Task: estimate the DFT-PBEsol result for Vac_{Fe}^0 in C15 ZrFe2 (24-atom simulation cell).
Answer: density of states within about 0.4 eV of the Fermi level 1.018 states/eV per atom, spin polarisation near the Fermi level -13.60 %, net spin moment of the cell 19.85 μB and largest spin moment on one atom 1.681 μB

Task: estimate the DFT (LDA) result for Y_{i}^0 in Y6NiIn2 (space group #189) (27-atom simulation cell).
Answer: density of states within about 0.4 eV of the Fermi level 1.244 states/eV per atom

Q: What does DFT-PBEsol give for Cu_{Mg} in Mg2Pt3Si (space group #166) (site fraction 1/8)?
A: The density of states within about 0.4 eV of the Fermi level is 0.253 states/eV per atom.

Task: estimate the r²SCAN+SOC result for MgZr2Sn (space group #139).
Answer: density of states within about 0.4 eV of the Fermi level 0.617 states/eV per atom